With HSE06 hybrid DFT, we obtain for N substituting for C in Ge2C [I-4m2] (10% N) (remark: doubtful: the average over energy may be far from the value at the Fermi level itself, and can even change the other way) a density of states within about 0.4 eV of the Fermi energy of 0.092 states/eV per atom.
With MS0, we obtain for the neutral Ca vacancy in Ca2GaPt4Zn3 [P-4m2] (30-atom supercell) a density of states within about 0.4 eV of the Fermi energy of 0.305 states/eV per atom.
With mBEEF, we obtain for TaTi7N4 [Immm] (close pair) a density of states within about 0.4 eV of the Fermi energy of 0.471 states/eV per atom.
With DFT-LDA, we obtain for Sn replacing Ti (next to 4 C and 2 N) in ordered Hf0.5Ti1.5CN [P4/mmm] (substitution level 1/12) a density of states within about 0.4 eV of the Fermi energy of 0.303 states/eV per atom.
Calculations on Ta3W2 [I4/mmm] with HSE06 hybrid DFT yield a density of states within about 0.4 eV of the Fermi energy of 0.771 states/eV per atom.
With r2SCAN+rVV10, we obtain for LaNi4Pd [Cmmm] a density of states within about 0.4 eV of the Fermi energy of 0.877 states/eV per atom, a spin polarisation near the Fermi level of -56.53 % and a largest local magnetic moment (spin contribution) of 0.552 Bohr magnetons.
With r2SCAN-L, we obtain for a neutral Hf interstitial in HfMg3Zr12 [P4/mmm] (32-atom supercell) a density of states within about 0.4 eV of the Fermi energy of 1.159 states/eV per atom.
With r2SCAN meta-GGA, we obtain for Mo replacing Zr in AuRh2Zr2 [P4/mbm] (substitution level 1/12) a density of states within about 0.4 eV of the Fermi energy of 0.655 states/eV per atom.